compound  space group  theory  remark  ΔH_mix relative to Hf3S3Se2Te (Cm) and Re3S3Se2Te (Cm) [meV per atom]
Hf2ReS3Se2Te  Cm, No. 8  r²SCAN+rVV10  doubtful: the cell and its end members may not have kept one structure  -58.34
HfRe2S3Se2Te  Cm, No. 8  vdW-DF2  doubtful: it includes the strain energy of another functional's geometry  -71.65